{"compound": "B8 aluminium phosphide", "system": "Se_{P}, substitution level 1/18", "method": "DFT (PBEsol)", "remark": "doubtful", "ΔE_sub [eV]": -0.77}
{"compound": "strontium lutetium oxide", "space_group": "No. 141", "system": "N_{O}, substitution level 1/16", "method": "HSE06 hybrid DFT", "remark": "doubtful: it includes the strain energy of another functional's geometry", "ΔE_sub [eV]": 5.64}